1. orthorhombic AlNi4Y (No. 65): HSE06 atomic volume 13.8 A^3/atom
2. tetragonal NiRh2MgC (No. 123), -0.8% biaxial strain in the (110) plane: OFR2 atomic volume 12.1 A^3/atom
3. tetragonal Rh5Ag2 (No. 139), +3% uniaxial strain along [001]: r2SCAN+D3(BJ)-ATM atomic volume 14.7 A^3/atom
4. LiNbO3-type zinc tin trioxide: LDA atomic volume 11.0 A^3/atom
5. hexagonal CdCaAsH (No. 186), +0.5% uniaxial strain along [11-20]: optB88-vdW atomic volume 20.7 A^3/atom
6. rhombohedral ZnMg3S2Te2 (No. 160): r2SCAN atomic volume 26.8 A^3/atom
7. tetragonal Y2AsN (No. 123): PBEsol atomic volume 19.4 A^3/atom
8. rhombohedral CdHg4SeTe4 (No. 160): Stillinger-Weber (force field) atomic volume 32.6 A^3/atom
9. SrPdCd4 (F-43m): SevenNet-0 (machine-learned potential) atomic volume 23.9 A^3/atom
10. monoclinic Pt8RuFe3 (No. 12): PBEsol (remark: not the ground state) atomic volume 14.1 A^3/atom
11. Ca2Mg3Pd2 (C2/m): HISS atomic volume 23.4 A^3/atom
12. monoclinic TlNaRb2I4 (No. 10): SevenNet-0+D3(BJ) (machine-learned potential) atomic volume 43.0 A^3/atom